hydroxylated (101) face of α-cristobalite SiO$_2$ with 4.9 OH nm⁻² present as single silanols, band of the bend of OH bonded to Si (mixed with the motion of the slab's own bonds; one mode per cell) at the reacting site before the step O-HfCl3* + H2 → O-HfHCl2* + HCl (earlier: HfCl4 binds at O-H and loses Cl as HCl), 1.6 nm² cell by r2SCAN+rVV10 (remark: less sure, as it couples to atoms that were held) => share of the named motion in the band 59 %
NH$_2$/NH-terminated β-Si$_3$N$_4$(0001) (6.0 NH$_2$ nm⁻², 6.0 NH nm⁻²), band of the rock of NH2 bonded to Si (one mode per cell) at the reacting site after the step N-HfCl3* + N2H4 → N-HfCl2(NHNH2)* + HCl (earlier: HfCl4 binds at N-H and loses Cl as HCl), 1.5 nm² cell by r2SCAN+rVV10 (remark: the product may have lower forms; less sure, as it couples to atoms that were held) => share of the named motion in the band 60 %